Calculated properties

α-cristobalite SiO2(101) with 4.9 single silanols per nm², Al atom (bonded to 3 O, and to O of the surface) of intact adsorbed Al(OMe)3, coverage 0.61 per nm² / HSE06 ΔSCF on r²SCAN+rVV10 geometries (remark: its lab check passed, but had no case like this; its calibration, in a metal, may not carry over) / aluminum 2p3/2 ionisation energy referred to the adsorbate-free surface's vacuum level after calibration against a single measured line 79.65 eV
bare alpha-Al2O3 (0001), surface Al atom (bonded to 3 O, and to Cl of the adsorbate; 0.5 Å above the adsorbate-free surface's top heavy atom; one of 2 alike) beside the adsorbed product of the step HfCl3* → HfCl2* + Cl* (earlier: HfCl4 dissociates at its bond to Cl), adsorption density 0.73 nm⁻² / HSE06 ΔSCF on r²SCAN+rVV10 geometries (remark: its lab check passed, but had no case like this; its calibration, in a metal, may not carry over; the product may have lower forms) / aluminum 2p3/2 ionisation energy referred to the adsorbate-free surface's vacuum level after calibration against a single measured line 77.91 eV
clean RuAl(110) surface, surface Al atom (bonded to 6 Ru and 2 Al, and to Hf of the adsorbate; 0.3 Å below the adsorbate-free surface's top heavy atom) beside intact adsorbed HfCl4, adsorption density 1.00 nm⁻² / PBEsol ΔSCF on r²SCAN+rVV10 geometries (remark: its lab check passed, but had no case like this; its calibration, in a metal, may not carry over; at best metastable, as a reacted form is lower) / EB(Al 2p3/2) (EF = 0, calibrated to one experimental line) 71.26 eV
clean NiAl(110) surface, surface Al atom (bonded to 6 Ni and 2 Al, and to Cl of the adsorbate; 0.2 Å above the adsorbate-free surface's top heavy atom; one of 4 alike) beside intact adsorbed WCl5, adsorption density 1.08 nm⁻² / PBEsol ΔSCF on r²SCAN+rVV10 geometries (remark: its lab check passed, but had no case like this; its calibration, in a metal, may not carry over) / EB(Al 2p3/2) (EF = 0, calibrated to one experimental line) 72.71 eV
pristine Al(111), surface Al atom (bonded to 2 Al, and to C, N and Si of the adsorbate; 2.1 Å above the adsorbate-free surface's top heavy atom) beside the adsorbed product of the step SiMe3* → SiMe2* + Me* (earlier: SiMe3(NMe2) dissociates at its bond to NMe2), adsorption density 0.91 nm⁻² / r²SCAN ΔSCF on r²SCAN+rVV10 geometries (remark: its lab check passed, but had no case like this; the product may have lower forms) / EB(Al 2p3/2) (EF = 0, calibrated to one experimental line) 72.53 eV / XPS chemical shift of Al 2p3/2 from the substrate component -0.12 eV / initial-state term of ΔEB(Al 2p3/2) relative to the substrate line -0.60 eV / relaxation contribution to the Al 2p3/2 chemical shift with respect to the substrate peak 0.48 eV
clean AlN(10-10) surface, surface Al atom (bonded to 3 N, and to F of the adsorbate; 0.1 Å above the adsorbate-free surface's top heavy atom; one of 2 alike) beside reacted NF3 (split into N (on N) and 3 × F (on Al)), adsorption density 1.08 nm⁻² / r²SCAN ΔSCF on r²SCAN+rVV10 geometries (remark: its lab check passed, but had no case like this; its calibration, in a metal, may not carry over; other products may be lower) / aluminum 2p3/2 ionisation energy referred to the adsorbate-free surface's vacuum level after calibration against a single measured line 78.17 eV